Simulation summary

Calculations on orthorhombic Mo$_{2}$NiCuAl$_{4}$ intermetallic in Amm2, orthorhombic with vdW-DF3-opt1 yield a density of states within about 0.2 eV of the Fermi level of 0.608 states/eV per atom.
With HSE06, we obtain for rhombohedral rhodium nickel silicide (Rh$_{4}$NiSi$_{2}$) in R-3m, rhombohedral a density of states within about 0.2 eV of the Fermi level of 0.511 states/eV per atom, a shear modulus (Hill average) of 98.41 GPa, a Young's modulus (Hill average) of 260.4 GPa, an elastic constant C11 of 373.1 GPa, an elastic constant C12 of 196.3 GPa and an elastic constant C13 of 176.2 GPa.
Calculations on Ti5Fe3 in Cmmm with HSE06 yield a density of states within about 0.2 eV of the Fermi level of 0.777 states/eV per atom.
With PBEsol, we obtain for Ga4NAs3 in Cm (at 2.5 GPa) a density of states within about 0.2 eV of the Fermi level of 0.059 states/eV per atom.
With r2SCAN, we obtain for tetragonal Nb$_{2}$Ni intermetallic in I4/mcm, tetragonal a density of states within about 0.2 eV of the Fermi level of 1.112 states/eV per atom.
With optB88-vdW, we obtain for orthorhombic scandium hafnium nitride (Sc$_{3}$HfN$_{4}$) in Cmmm, orthorhombic (uniaxial [001] strain of -3%) a density of states within about 0.2 eV of the Fermi level of 0.144 states/eV per atom.
Calculations on orthorhombic hafnium iron silicide (Hf$_{2}$FeSi) in Cmcm, orthorhombic with TM yield a density of states within about 0.2 eV of the Fermi level of 0.453 states/eV per atom, a spin polarisation near the Fermi level of 15.43 % and a largest spin moment on one atom of 0.837 μB.
Calculations on Ni4Ag3 in I4/mmm with PBEsol yield a density of states within about 0.2 eV of the Fermi level of 1.244 states/eV per atom, a spin polarisation near the Fermi level of -71.41 % and a largest spin moment on one atom of 0.557 μB.
Calculations on cubic PdAgZnAl intermetallic in F-43m, cubic (fixed PdAgZnIn cell) with r2SCAN yield a density of states within about 0.2 eV of the Fermi level of 0.283 states/eV per atom, a mean Fermi velocity of 12.33 10⁵ m/s, a shear modulus (Hill average) of 22.87 GPa, a Young's modulus (Hill average) of 62.18 GPa, an elastic constant C11 of 85.07 GPa and an elastic constant C12 of 68.21 GPa.
Calculations on rhombohedral V$_{3}$Ru$_{4}$Zn intermetallic in R-3m, rhombohedral with HSE06 yield a density of states within about 0.2 eV of the Fermi level of 0.577 states/eV per atom.
Calculations on tetragonal OPt$_{2}$Se in P4/mmm, tetragonal with AM05 yield a density of states within about 0.2 eV of the Fermi level of 0.617 states/eV per atom and a mean Fermi velocity of 7.252 10⁵ m/s.
With PBEsol+SOC, we obtain for tetragonal CoIr$_{4}$Zn intermetallic in P4/mmm, tetragonal a density of states within about 0.2 eV of the Fermi level of 0.970 states/eV per atom, a largest spin moment on one atom of 1.231 μB and a largest orbital moment on one atom, in size of 0.082 μB.
Calculations on trigonal tantalum niobium vanadium nitride (TaNbVN$_{3}$) in P3m1, trigonal (biaxially strained by +1% in the (0001) plane) with rev-vdW-DF2 yield a density of states within about 0.2 eV of the Fermi level of 0.146 states/eV per atom, an energy relative to the unstrained cell of 4.624 meV/atom and a mean in-plane stress, positive in tension of 7.136 GPa.
With r²SCAN+rVV10, we obtain for hexagonal Cd$_{4}$Pd$_{2}$GaAl intermetallic in P-6m2, hexagonal (biaxially strained by +2.4% in the (0001) plane) a density of states within about 0.2 eV of the Fermi level of 0.240 states/eV per atom.
With optB86b-vdW, we obtain for monoclinic molybdenum sulfide (Mo$_{2}$S$_{3}$) in P2$_{1}$/m, monoclinic (remark: doubtful: the average over energy may be far from the value at the Fermi level itself, and can even change the other way) a density of states within about 0.2 eV of the Fermi level of 0.446 states/eV per atom.
With WC, we obtain for Sr6Pt2Au in P-31m (+2.4% biaxial strain in the (0001) plane) (remark: doubtful: the k-mesh, or the interpolation on it, may be too coarse) a density of states within about 0.2 eV of the Fermi level of 0.549 states/eV per atom.
With PBEsol, we obtain for monoclinic gold nickel sulfide (AuNiS$_{2}$) in P2/c, monoclinic a density of states within about 0.2 eV of the Fermi level of 0.542 states/eV per atom and an energy relative to the C2/c structure of 13.73 meV/atom.
With PBEsol, we obtain for rhombohedral Mn$_{3}$Fe$_{2}$Co$_{2}$ intermetallic in R3m, rhombohedral a density of states within about 0.2 eV of the Fermi level of 1.498 states/eV per atom.
With r2SCAN, we obtain for tetragonal Ta$_{8}$Hg intermetallic in I4/mmm, tetragonal (fixed Ta$_{8}$Zn cell) a density of states within about 0.2 eV of the Fermi level of 0.731 states/eV per atom.
Calculations on tetragonal europium copper phosphide (EuCu$_{4}$P$_{3}$) in P4/mmm, tetragonal with PBEsol yield a density of states within about 0.2 eV of the Fermi level of 0.407 states/eV per atom, a spin polarisation near the Fermi level of 39.09 %, a shear modulus (Hill average) of 60.07 GPa, a Young's modulus (Hill average) of 154.7 GPa, an elastic constant C11 of 214.2 GPa and an elastic constant C12 of 53.02 GPa.
Calculations on hexagonal CeZnIn intermetallic in P6$_{3}$/mmc, hexagonal (biaxially strained by +2.25% in the (11-20) plane) with HSEsol (remark: doubtful: the cells may be in different spin or electronic states, so their differences needn't come from the stated change) yield a density of states within about 0.2 eV of the Fermi level of 0.404 states/eV per atom, a spin polarisation near the Fermi level of -3.32 % and a largest spin moment on one atom of 1.168 μB.
Calculations on Hf7Te in Fm-3m with BEEF-vdW yield a density of states within about 0.2 eV of the Fermi level of 1.222 states/eV per atom, a shear modulus (Hill average) of 49.37 GPa, a Young's modulus (Hill average) of 128.5 GPa, an elastic constant C11 of 144.6 GPa, an elastic constant C12 of 89.61 GPa and an elastic constant C44 of 73.05 GPa.
With LDA+U, we obtain for orthorhombic GeNdSi in Cmcm, orthorhombic a density of states within about 0.2 eV of the Fermi level of 0.574 states/eV per atom, a spin polarisation near the Fermi level of -13.40 % and a largest spin moment on one atom of 2.880 μB.
Calculations on rock-salt ThN in Fm-3m with PBEsol yield a density of states within about 0.2 eV of the Fermi level of 0.472 states/eV per atom, a mean Fermi velocity of 7.289 10⁵ m/s, a shear modulus (Hill average) of 91.67 GPa, a Young's modulus (Hill average) of 237.4 GPa, an elastic constant C11 of 364.7 GPa and an elastic constant C12 of 106.8 GPa.